DFT results

triclinic Sc4MgPbK6S12 [P-1, #2] by HSE06 => total magnetic moment per atom 0.00 μ_B/atom
tetragonal Al12V3Ta [P42/mnm, #136] by r2SCAN => total magnetic moment per atom 0.00 μ_B/atom
ScBe3AlC3 [R3m] by r2SCAN => total magnetic moment per atom 0.00 μ_B/atom
monoclinic NiLa2Ba2As4 [P2/m, #10] by r2SCAN => total magnetic moment per atom 0.00 μ_B/atom
monoclinic Sn3InLiK2Cs2 [Cc, #9] by r2SCAN => total magnetic moment per atom 0.00 μ_B/atom
orthorhombic BiSbS [Pmmn, #59] by r2SCAN+rVV10 => total magnetic moment per atom 0.00 μ_B/atom
trigonal Hf2CoSe6 [P-3m1, #164] by r2SCAN+rVV10 => total magnetic moment per atom 0.00 μ_B/atom
monoclinic TcMoBr7 [C2/m, #12] by r2SCAN+rVV10 => total magnetic moment per atom 0.00 μ_B/atom
monoclinic Sb2SiS5 [Cc, #9] by r2SCAN+rVV10 => total magnetic moment per atom 0.00 μ_B/atom
triclinic PdLa2S5 [P-1, #2] by r2SCAN+rVV10 => total magnetic moment per atom 0.00 μ_B/atom
monoclinic MnCsIO6 [P21/m, #11] by r2SCAN+U (remark: the magnetic order is undecided) => total magnetic moment per atom 0.33 μ_B/atom
CoPd4B [C2/m] by r2SCAN => total magnetic moment per atom 0.00 μ_B/atom
tetragonal Mn3Cr2H5 [I4/mmm, #139] by r2SCAN => total magnetic moment per atom 0.00 μ_B/atom
tetragonal V3AsO8 [P-421m, #113] by r2SCAN+U => total magnetic moment per atom 0.07 μ_B/atom
rhombohedral Sc3Ge2 [R3m, #160] by r2SCAN => total magnetic moment per atom 0.00 μ_B/atom
monoclinic Bi2SnPd2 [C2/m, #12] by r2SCAN+rVV10 => total magnetic moment per atom 0.00 μ_B/atom
orthorhombic Ga2SrBaSe5 [Pca21, #29] by r2SCAN => total magnetic moment per atom 0.00 μ_B/atom
Cr2PoTe2 [P-1] by r2SCAN => total magnetic moment per atom 1.22 μ_B/atom
trigonal CrMgCuTe3 [P3m1, #156] by r2SCAN+rVV10 (remark: the magnetic order is undecided) => total magnetic moment per atom 0.51 μ_B/atom
orthorhombic SnCoF7 [Pnna, #52] by r2SCAN+U+rVV10 => total magnetic moment per atom 0.00 μ_B/atom
monoclinic ZrCuLaN2 [Pm, #6] by r2SCAN => total magnetic moment per atom 0.00 μ_B/atom
monoclinic In3AsS6 [Cm, #8] by r2SCAN+rVV10 => total magnetic moment per atom 0.00 μ_B/atom
hexagonal BeZnMgO3 [P61, #169] by r2SCAN => total magnetic moment per atom 0.00 μ_B/atom
orthorhombic Rh3Zr2Si4 [Cmce, #64] by r2SCAN => total magnetic moment per atom 0.00 μ_B/atom